Calculated properties

compound & space group & case & method & remark & result \\
\hline
rhombohedral ordered ZnSe0.8S0.2 & R3m, no. 160 & interstitial Se & r2SCAN with HSE06 band edges & - & unpaired electrons (charge +1) 1; unpaired electrons (charge 0) 0.00 \\
orthorhombic Ag2SbBS4 & Pmn2_1, no. 31 & (110) facet, outermost layer BS, subsurface S & r²SCAN & - & surface energy 0.23 J/m² \\
orthorhombic Ba5Ti4MoO15 & Cmmm, no. 65 & (110) facet, outermost layer TiO2, subsurface BaO, TiO2, BaO, TiO2, BaO and MoO2 and, on the other side, outermost layer BaO, subsurface TiO2, BaO and MoO2 & r²SCAN & - & mean surface energy 1.42 J/m²; mean tensile surface stress averaged over directions -0.2 N/m \\
TaTe4I & P-1 & Se on I's site, in equilibrium with the phases into which the crystal would decompose & r2SCAN+rVV10 with HSE06 band edges & - & formation energy with Fermi level at valence band top (charge +1) 1.27 eV; formation energy with Fermi level at valence band top (charge 0) 1.34 eV; formation energy with Fermi level at valence band top (charge -1) 1.55 eV \\
cubic ordered Mg0.25Hg0.75Te & P-43m, no. 215 & (210) facet, outermost layer half a layer of Hg, subsurface half a layer of Te, Mg (out of MgHg) and 2 Te, from the bulk band edges & r2SCAN+rVV10 & - & ionization energy 5.12 eV \\
MgZnSe2 & I-42d & Se vacancy & r2SCAN+rVV10 with HSE06 band edges & - & unpaired electrons (charge +2) 0.00; unpaired electrons (charge 0) 0.00; unpaired electrons (charge -1) 1 \\
rhombohedral SrZnCr2O8 & R-3, no. 148 & (10-14) facet, outermost layer O, subsurface O, O, O and SrZnCr2, from the bulk band edges & HSE06 & - & ionization energy 9.00 eV \\
triclinic Ba(PF6)2 & P1, no. 1 & - & r2SCAN+rVV10 & - & layer thickness between outermost nuclei 7.13 Å; layer spacing in the crystal 8.82 Å; shortest contact between layers 2.77 Å \\
monoclinic ordered Mg0.75Zn0.25O & Cm, no. 8 & N incorporated on the O sublattice, 2a site, fractional coordinates 0.3, 0, 0.3, growth limit where the defect forms most readily & r2SCAN with HSE06 band edges & - & formation energy with Fermi level at valence band top (charge +2) 1.81 eV; formation energy with Fermi level at valence band top (charge 0) 2.92 eV; formation energy with Fermi level at valence band top (charge -1) 5.44 eV \\
rhombohedral Pb2ZrTiO6 & R3m, no. 160 & W incorporated on the Pb sublattice, Wyckoff position 3a (0, 0, 0.5) & DD-RSH-CAM & - & zero phonon line (hole capture at charge +3) 2.42 eV; relaxation energy (hole capture at charge +3) 1.10 eV; mean phonon energy (hole capture at charge +3) 74 meV; lower bound on the Huang Rhys factor (hole capture at charge +3) 14.8; classical barrier to nonradiative capture (hole capture at charge +3) 0.39 eV; emission peak if radiative (hole capture at charge +3) 1.32 eV \\
tetragonal Ca3Al2O6 & I4/mmm, no. 139 & Al-on-Ca antisite defect, Wyckoff position 2a (0, 0, 0) & r2SCAN with HSE06 band edges & - & emission width at 300 K (hole capture at charge 0) 0.77 eV \\
monoclinic SrTi(AsO4)2 & C2/m, no. 12 & - & r²SCAN & - & volume 13.9 Å³ per atom \\
monoclinic SrMg11Ag & C2/m, no. 12 & (010) facet, outermost layer 2 Mg, subsurface 2 Mg and 2 Mg & r²SCAN & - & work function 3.56 eV \\
tetragonal ZrGeO4 & I4_1/a, no. 88 & interstitial O & r2SCAN with HSE06 band edges & - & emission width at 300 K (electron capture at charge +1) 0.66 eV \\
tetragonal Ba3Y2O6 & I4/mmm, no. 139 & missing Ba atom, 4e Wyckoff site, (x, y, z) = (0, 0, 0.18) & r2SCAN with HSE06 band edges & - & unpaired electrons (charge -1) 1; unpaired electrons (charge -2) 0.00 \\
orthorhombic GeAsSe & Pnna, no. 52 & (001) facet, outermost layer 2 Se, subsurface 2 As, from the bulk band edges & HSE06 & - & ionization energy 6.05 eV \\
high-temperature BaGeO3 & - & K incorporated on the Ba sublattice & r2SCAN with HSE06 band edges & - & unpaired electrons (charge +1) 0.00; unpaired electrons (charge 0) 1; unpaired electrons (charge -1) 0.00 \\
cubic PtSbS & P2_13, no. 198 & - & r²SCAN & - & states at Fermi level with spin-orbit coupling 0.42 per eV per atom \\
orthorhombic LaTaO4 & Pbca, no. 61 & - & r²SCAN & - & nearest neighbours (Ta–O) 1.93 Å; nearest neighbours (La–O) 2.44 Å \\
rock salt MgO & - & Ag interstitial & r2SCAN with HSE06 band edges & - & transition level above valence band (0/-1) 6.30 eV; transition level below conduction band (0/-1) 0.24 eV \\
alpha-Zn2V2O7 & C2/c, no. 15 & interstitial vanadium & r2SCAN with HSE06 band edges & further charges may be stable & unpaired electrons (charge +5) 0.00; unpaired electrons (charge +3) 2; unpaired electrons (charge +2) 1; unpaired electrons (charge +1) 2; unpaired electrons (charge 0) 1 \\
γ-Si3N4 & Fd-3m, no. 227 & P incorporated on the N sublattice & DD-RSH-CAM & further charges may be stable & transition level above valence band (+4/+1) 1.64 eV; transition level below conduction band (+4/+1) 3.75 eV; transition level above valence band (+1/0) 1.98 eV; transition level below conduction band (+1/0) 3.41 eV; transition level above valence band (0/-1) 4.84 eV; transition level below conduction band (0/-1) 0.56 eV \\
monoclinic Ag2HgGeS4 & Pc, no. 7 & Hg-on-Ge antisite defect, growth conditions most conducive to defect formation & r2SCAN with HSE06 band edges & - & formation energy with Fermi level in mid gap 1.64 eV \\
TiO2 & - & C migration by the vacancy mechanism, rutile, on O's site, paired with a vacancy of O, charge 0 & r²SCAN & The test that the top is a first-order saddle didn't settle; this method missed its lab check & migration barrier (in all three dimensions) 1.47 eV \\